Computed values

rev-vdW-DF2 gives the reaction AlCl2* + CuI* → AlCl2I* + Cu* on Al/Cu-terminated η2-CuAl(001) (axes b < c < a) (remark: the saddle is only one stage's, and another may be higher; DFT didn't follow the whole path) a Cu-I distance in the transition state (breaking bond) of 3.75 Å, a Al-I distance in the transition state (forming bond) of 2.69 Å, a magnitude of the transition state's imaginary frequency (rigid slab) of 28 cm-1, a net Bader charge on the adsorbate in the transition state of -1.57 e and a zero-point correction to the forward barrier of 0.00 eV.